First-principles data

crystal; case; functional; remark; Al-Ru bond length (min) [Å]; largest bond length d(Al–Ru) [Å]; minimum Al–Al bond length [Å]; longest Al-Al bond distance [Å]; shortest Al–F bond length to the adsorbate [Å]; longest surface–adsorbate Al–F bond [Å]
bare (110) face of RuAl; "surface Al atom (bonded to 6 Ru and 2 Al, and to 2 F of the adsorbate; 0.2 Å above the adsorbate-free surface's top heavy atom) beside reacted SF6 (split into F3S (on Ru), 2 × F (on Al and Ru) and F (on Al)), areal coverage of 1.00 per square nanometer"; r2SCAN+rVV10; other products may be lower; 2.58; 2.76; 2.91; 3.01; 1.78; 1.96